Simulation summary

r2SCAN+rVV10, from the Fermi surface gives Y₄Te₃Se [P3̄m1, no. 164] a ⟨ωp⟩ of 2.30 eV.
r2SCAN+rVV10, from the Fermi surface gives Bi₂Sb [P3̄m1, no. 164] a ⟨ωp⟩ of 10.67 eV.
r2SCAN, from the Fermi surface gives Ga₄GeAs₃ [P4̄3m, no. 215] a ⟨ωp⟩ of 3.90 eV.
r2SCAN, from the Fermi surface predicts that TiScTe₂ [P3̄m1, no. 164] has a ⟨ωp⟩ of 1.95 eV.
r2SCAN, from the Fermi surface gives Po₂Te [P4/mmm, no. 123] a ⟨ωp⟩ of 10.21 eV.
r2SCAN, from the Fermi surface gives CsNb2O6 [Fd-3m] a ⟨ωp⟩ of 1.31 eV.
r2SCAN, from the Fermi surface predicts that InMg₂N [P6₃/mmc, no. 194] has a ⟨ωp⟩ of 4.88 eV.
r2SCAN+rVV10, from the Fermi surface gives Sn₂NaAs₂ [R3̄m, no. 166] a ⟨ωp⟩ of 2.75 eV.
r2SCAN+D4, from the Fermi surface gives PtTe [R3̄m, no. 166] a ⟨ωp⟩ of 6.14 eV.
r2SCAN, from the Fermi surface gives SnV₂C MAX phase a ⟨ωp⟩ of 4.63 eV.
r2SCAN, from the Fermi surface predicts that Ca4N2F [P4/mmm] has a ⟨ωp⟩ of 0.68 eV.
r2SCAN, from the Fermi surface gives Os₂Sc [P6₃/mmc, no. 194] a ⟨ωp⟩ of 4.05 eV.